Calculated properties

Within r²SCAN, SrSn(AsO4)2 (space group P-3) is found to have a zz component of the As electric-field-gradient tensor in its principal axis system of -7.86 ×10²¹ V/m², an EFG asymmetry (As) of 0.00, an absolute value of eQV_zz/h at the arsenic nucleus of 59.1 MHz and a highest zero-field quadrupole resonance frequency of the As nuclei of 29.6 MHz.

CaAgZnGa2 (space group I-4m2) was studied in r²SCAN (remark: metallic, and in good metals electrons carry most of the heat), where its bulk modulus divided by modulus of rigidity equals 2.54, its longitudinal sound velocity equals 4.14 km/s, its transverse sound velocity equals 2.11 km/s, its mean sound velocity vm equals 2.36 km/s, its Debye temperature (ΘD) equals 260 K and its minimum lattice thermal conductivity equals 0.64 W/m·K.

CdGa2Cl8 (space group C2/m) was studied in r2SCAN+rVV10, where its closest Ga–Cl contact distance equals 2.13 Å and its closest Cd–Cl contact distance equals 2.63 Å.

Within r2SCAN+U, Mg6NiCoO8 (space group P4/mmm) is found to have a closest Mg–O contact distance of 2.08 Å, a closest Ni–O contact distance of 2.10 Å and a closest Co–O contact distance of 2.11 Å.

Within r²SCAN, A15 V3Au is found to have a ΔHf of -0.12 eV per atom.

Within r²SCAN, Ba2Sr3Ag2 (space group C2/m) is found to have a Ba 5d PDOS at EF (states/eV/Ba atom) of 0.95, a Sr 4d PDOS at EF (states/eV/Sr atom) of 0.65 and an Ag 4d PDOS at EF (states/eV/Ag atom) of 0.020.

SrAgScTe2Se (space group Cmcm) was studied in r2SCAN+rVV10, where its electron effective mass mn* (density of states) equals 0.73 m0, its effective density of states in the conduction band at 300 K equals 1.6e+19 per cm³, its energy separation to the next conduction band equals 0.09 eV, its hole effective mass equals 0.40 m0, its m*_DOS,h equals 0.49 m0 and its valence-band effective DOS at 300 K equals 8.6e+18 per cm³.

Within r²SCAN, ScRu2In (space group Fm-3m) is found to have a reflectance dip wavelength of 490 nm and a reflectance at the dip minimum of 30 %.

Within r²SCAN, MgNiCuIn (space group F-43m) is found to have a computed band gap of 0.00 eV.

Within r²SCAN, LiBiZnO4 (space group Imma) is found to have a ΔE(VB1–VB2) of 0.30 eV.

C8H19AlCl2N2 (space group P21) was studied in r2SCAN+rVV10, where its computed minimum direct band gap equals 4.52 eV.

Within r2SCAN+rVV10, Sr8Au2N (space group C2/m) is found to have a ΔHf of -0.43 eV per atom.